Calculated properties

## MgYAu2 (P4/mmm)
r²SCAN results
near-Fermi-level density of states (DOS, window half-width ≈ 0.2 eV): 0.449 states/eV per atom
Fermi-surface average of v<sub>F</sub>: 7.558 10⁵ m/s
Hill-averaged shear modulus G<sub>H</sub>: 32.08 GPa
Hill-averaged Young's modulus: 85.67 GPa
ΔE relative to P63/mmc: 60.60 meV per atom
ν (Hill average): 0.335

## manganese diboride (P6/mmm)
GW (G0W0@PBE) results
remark: not the ground state
near-Fermi-level density of states (DOS, window half-width ≈ 0.2 eV): 0.347 states/eV per atom
degree of spin polarisation around E<sub>F</sub>: -8.03 %

## Heusler Ni<sub>2</sub>CuSn
v2-sregTM results
near-Fermi-level density of states (DOS, window half-width ≈ 0.2 eV): 0.536 states/eV per atom
Fermi-surface average of v<sub>F</sub>: 6.267 10⁵ m/s

## rhenium (P6<sub>3</sub>/mmc)
LDA results
near-Fermi-level density of states (DOS, window half-width ≈ 0.2 eV): 0.711 states/eV per atom
Fermi-surface average of v<sub>F</sub>: 5.410 10⁵ m/s

## Zr<sub>2</sub>PdSi<sub>2</sub> (Immm), uniaxially strained by +3% along [010], zero transverse strain
MS1 results
near-Fermi-level density of states (DOS, window half-width ≈ 0.2 eV): 0.579 states/eV per atom
strain energy: 12.03 meV per atom
applied uniaxial stress (σ > 0 for tension): 7.384 GPa

## Co<sub>2</sub>TiSi<sub>2</sub> (I4/mmm)
GGA-PBEsol results
near-Fermi-level density of states (DOS, window half-width ≈ 0.2 eV): 0.539 states/eV per atom
Hill-averaged shear modulus G<sub>H</sub>: 97.92 GPa
Hill-averaged Young's modulus: 251.8 GPa
stiffness matrix element C11: 297.7 GPa
stiffness matrix element C12: 143.0 GPa
stiffness matrix element C13: 131.3 GPa

## VCo<sub>4</sub>Ga<sub>3</sub> (P4/mmm)
SOGGA11 results
near-Fermi-level density of states (DOS, window half-width ≈ 0.2 eV): 0.891 states/eV per atom
degree of spin polarisation around E<sub>F</sub>: 51.36 %
highest spin magnetic moment among all atomic sites: 0.676 μB

## Pt<sub>3</sub>Ag (Pmm2)
WC results
near-Fermi-level density of states (DOS, window half-width ≈ 0.2 eV): 1.236 states/eV per atom
Fermi-surface average of v<sub>F</sub>: 3.018 10⁵ m/s

## HfRh (P4/mmm)
TM results
near-Fermi-level density of states (DOS, window half-width ≈ 0.2 eV): 0.963 states/eV per atom
Fermi-surface average of v<sub>F</sub>: 5.083 10⁵ m/s

## CoNi3Cu4 (P4mm)
r²SCAN results
near-Fermi-level density of states (DOS, window half-width ≈ 0.2 eV): 0.531 states/eV per atom
degree of spin polarisation around E<sub>F</sub>: -42.98 %
highest spin magnetic moment among all atomic sites: 1.969 μB

## LaTiNi2Ge2 (P-3m1), +1% biaxial strain in the (0001) plane
rVV10 results
near-Fermi-level density of states (DOS, window half-width ≈ 0.2 eV): 0.684 states/eV per atom

## Mn2SSe (I41/amd)
GGA-PBEsol results
remark: not the ground state
near-Fermi-level density of states (DOS, window half-width ≈ 0.2 eV): 0.568 states/eV per atom
degree of spin polarisation around E<sub>F</sub>: -18.02 %
highest spin magnetic moment among all atomic sites: 3.913 μB

## ordered LaScHf<sub>0.5</sub>Zr<sub>0.5</sub>Pt<sub>2</sub> (C222)
r2SCAN+SOC results
near-Fermi-level density of states (DOS, window half-width ≈ 0.2 eV): 0.799 states/eV per atom

## Rh<sub>2</sub>In<sub>2</sub>Sn (P-3m1)
HSE06 results
near-Fermi-level density of states (DOS, window half-width ≈ 0.2 eV): 0.331 states/eV per atom
Hill-averaged shear modulus G<sub>H</sub>: 56.41 GPa
Hill-averaged Young's modulus: 148.9 GPa
stiffness matrix element C11: 209.6 GPa
stiffness matrix element C12: 105.6 GPa
stiffness matrix element C13: 95.61 GPa

## Ti<sub>5</sub>Hf (Amm2), in the Ti<sub>5</sub>Ta lattice
LDA results
near-Fermi-level density of states (DOS, window half-width ≈ 0.2 eV): 1.178 states/eV per atom

## Ni<sub>2</sub>AuZn (I4/mmm)
LDA results
remark: doubtful: the average over energy may be far from the value at the Fermi level itself, and can even change the other way
near-Fermi-level density of states (DOS, window half-width ≈ 0.2 eV): 0.889 states/eV per atom